DFT-r2SCAN gives IrFe6Ge (P4/mmm) a density of states at the Fermi energy including spin-orbit interaction of 0.63 per eV per atom.

DFT-r2SCAN gives CaRuIrAs2 (I-4m2) a density of states at the Fermi energy including spin-orbit interaction of 0.37 per eV per atom.

DFT-r2SCAN predicts that Zr4PdPt (P4/mcc) has a density of states at the Fermi energy including spin-orbit interaction of 1.05 per eV per atom.

DFT-r2SCAN gives Co23Hf6 (Fm-3m) a density of states at the Fermi energy including spin-orbit interaction of 0.69 per eV per atom and a cohesive energy including spin-orbit coupling of 5.13 eV per atom.

DFT-r2SCAN predicts that NbHf5N6 (C2/m) has a density of states at the Fermi energy including spin-orbit interaction of 0.26 per eV per atom and a cohesive energy including spin-orbit coupling of 7.21 eV per atom.

DFT-r2SCAN gives protactinium metal (Pa) (I4/mmm) a density of states at the Fermi energy including spin-orbit interaction of 2.13 per eV per atom.

DFT-r2SCAN predicts that Pt6RhMg5 (Immm) has a density of states at the Fermi energy including spin-orbit interaction of 0.40 per eV per atom and a cohesive energy including spin-orbit coupling of 4.44 eV per atom.

DFT-r2SCAN gives ScIr4B (P6/mmm) a density of states at the Fermi energy including spin-orbit interaction of 0.74 per eV per atom and a cohesive energy including spin-orbit coupling of 6.37 eV per atom.

DFT-r2SCAN predicts that Tl2U3OsO12 (Cm) has a density of states at the Fermi energy including spin-orbit interaction of 0.48 per eV per atom.

r2SCAN+rVV10 gives ZrCu2Te3 (P2_1/m) a density of states at the Fermi energy including spin-orbit interaction of 0.05 per eV per atom.

r2SCAN+rVV10 gives Pd2IrSr8 (C2/m) a density of states at the Fermi energy including spin-orbit interaction of 0.55 per eV per atom.

DFT-r2SCAN gives InAuPr (P-62m) a density of states at the Fermi energy including spin-orbit interaction of 0.46 per eV per atom.